DFT results

Crystal, System, Method, Remark, ΔE_ads for the molecularly adsorbed state (negative = stable) [eV]
"Ru(0001)-(2×2)-O (0.25 ML, hcp sites)", "butanethiol adsorbed, 1.01 nm² surface unit cell", rev-vdW-DF2//r2SCAN+rVV10, not checked against measurements, -1.67
bare Mo(110), "MoO2Cl2 adsorbed on a full inhibitor layer of methoxytrimethylsilane (bound by SiMe3(OMe) → SiC4H11O* + ½ H2; 2.6 per nm²), 1.54 nm² cell", rev-vdW-DF2//r2SCAN+rVV10, not checked against measurements, -4.09
bare Cu(111) surface, "Hf(NO3)4 adsorbed on a full inhibitor layer of butanethiol (bound by BuSH → C4H9S* + ½ H2; 6.1 per nm²), 1.48 nm² surface unit cell", rev-vdW-DF2//r2SCAN+rVV10, not checked against measurements, -0.67
a-HfO2 (6.7 OH/nm²), "bis(ethylcyclopentadienyl)ruthenium adsorbed on a full inhibitor layer of ethanol (bound by EtOH + OH* → C2H5O* + H2O; 5.9 per nm²), 1.19 nm² surface unit cell", rev-vdW-DF2//r2SCAN+rVV10, not checked against measurements; one patch of a glass that a learned potential made, -0.71
a-SiO2 (4.1 OH/nm²), "(cyclopentadienyl)tris(dimethylamido)hafnium adsorbed on a full inhibitor layer of pivalic acid (bound by tBuCOOH + OH* → C5H9O2* + H2O; 2.8 per nm²), less one molecule per cell,, 1.45 nm² surface unit cell", ωB97M-V//r2SCAN+rVV10, not checked against measurements; one patch of a glass that a learned potential made; the slab has a lower form, -1.15
a-Al2O3 (7.2 OH/nm²), "bis(tert-butylimido)bis(dimethylamido)molybdenum adsorbed on a full inhibitor layer of (dimethylamino)trimethylsilane (bound by SiMe3(NMe2) + H* → SiC3H9* + C2H7N; 2.7 per nm²), 1.11 nm² surface unit cell", optB88-vdW//r2SCAN+rVV10, not checked against measurements; crowded by its periodic images; one patch of a glass that a learned potential made; the slab has a lower form, -1.29
bare W(110) surface, "TaCl5 adsorbed on a full inhibitor layer of aniline (bound by aniline → C6H6N* + ½ H2; 2.0 per nm²), 1.48 nm² surface unit cell", r2SCAN+rVV10, "not checked against measurements; the inhibitors move aside, over an unknown barrier", -2.72
"H/O/TiN(111) with a full O layer on the next-layer N sites and an H:O ratio of 1:3, H sitting on O", "TiCl4 adsorbed, 0.93 nm² surface unit cell", rev-vdW-DF2//r2SCAN+rVV10, not checked against measurements, -0.73
"H-terminated Si(100)-(2×1), one H per surface dimer atom", "dichlorobis(cyclopentadienyl)hafnium adsorbed, 1.18 nm² surface unit cell", rev-vdW-DF2//r2SCAN+rVV10, not checked against measurements, -0.53
"bare WC(0001), ending in W", "H2 adsorbed, 0.88 nm² surface unit cell", RPBE//r2SCAN+rVV10, not checked against measurements, -0.23
bare Pt(111), "dicarbonyl(methylcyclopentadienyl)(nitrosyl)molybdenum adsorbed, 1.07 nm² cell", rev-vdW-DF2//r2SCAN+rVV10, this method missed its lab check on desorption; its electronic state is in doubt, -2.71
AlN(0001) with 3/4 ML NH2 and 1/4 ML NH3 on the top-layer Al atoms, "(1-ethyl-1,4-cyclohexadiene)(ethylbenzene)ruthenium adsorbed, 1.00 nm² surface unit cell", HSE06-D3(BJ)//r2SCAN+rVV10, not checked against measurements; crowded by its periodic images; the polar slab has an unscreened field, -0.96
a-Si3N4 slab terminated by NH2 (4.3 nm⁻²) and NH (4.3 nm⁻²), "(1-ethyl-1,4-cyclohexadiene)(ethylbenzene)ruthenium adsorbed on a full inhibitor layer of acetylacetone (enol) (bound by Hacac + NH2* → C5H7O2* + NH3; 3.4 per nm²), less one molecule per cell,, 1.16 nm² surface unit cell", r2SCAN+rVV10, not checked against measurements; one patch of a glass that a learned potential made; the slab has a lower form, -0.85
a-Ta2O5 (4.7 OH/nm²), "MoO2Cl2 adsorbed on a full inhibitor layer of butanethiol (bound by BuSH + OH* → C4H9S* + H2O; 3.1 per nm²), less one molecule per cell,, 1.27 nm² surface unit cell", r2SCAN+rVV10, not checked against measurements; one patch of a glass that a learned potential made; the slab has a lower form, -0.98
hydroxylated monoclinic ZrO2(-111) with 4.5 bridging OH nm⁻², "HfCl4 adsorbed on a full inhibitor layer of aniline (bound by aniline + OH* → C6H6N* + H2O; 2.3 per nm²), less one molecule per cell,, 1.33 nm² surface unit cell", HSE06-D3(BJ)//r2SCAN+rVV10, not checked against measurements; includes a rearrangement of the surface, -3.28